Computed values

Q: What does DFT-r2SCAN give for Al1 As1?
A: The crystal density is 3.70 g/cm^3, the decomposition energy (negative if stable) is -626 meV atom⁻¹ and the cohesive energy per atom is 3.86 eV/atom.
When it is measured, the density is 3.7 g/cm³ and the cohesive energy is 3.78 eV per atom (bulk 3D crystal).

Q: What does DFT-r2SCAN give for Al4 Fe3 Mn1 (space group P4/mmm, #123) (spin-restricted)?
A: The crystal density is 5.91 g/cm^3, the cohesive energy per atom is 3.96 eV/atom and the total density of states (TDOS) at E_F is 1.433 per eV per atom.

Q: What does DFT-r2SCAN give for Co1 Nd1 Si2 (space group Cmcm, #63)?
A: The crystal density is 6.29 g/cm^3, the decomposition energy (negative if stable) is -20 meV atom⁻¹ and the total density of states (TDOS) at E_F is 0.47 per eV per atom.

Q: What does r2SCAN+rVV10 give for F1 Na3 S1 (space group Pnma, #62)?
A: The crystal density is 2.35 g/cm^3, the decomposition energy (negative if stable) is 33 meV atom⁻¹ and the cohesive energy per atom is 3.39 eV/atom.